Computed values

Within SG4, ZrTa2C2 in Immm, no. 71 is found to have a volume of 13.7 Å³/atom.